{"formula": "hR24-tungsten triboride", "sg": "R-3m", "case": "isolated Cr solute atom", "xc": "r2SCAN", "heat of solution of Cr on W's site [eV]": -0.50, "heat of solution of Cr on W's site at saturation [eV]": 0.71, "change of volume by one atom of Cr on W's site [Å³]": -2.8}